DFT results

Cu (111), bare, inhibitor layer of (diethylamino)trimethylsilane (bound by SiMe3(NEt2) → SiC7H18N* + ½ H2), surface cell area 1.48 nm² by r2SCAN+rVV10 (remark: this method missed its lab check on layers' densities and losses; this layer may not form) => ΔE_rxn per added molecule, 0 → 0.7 nm⁻² -0.14 eV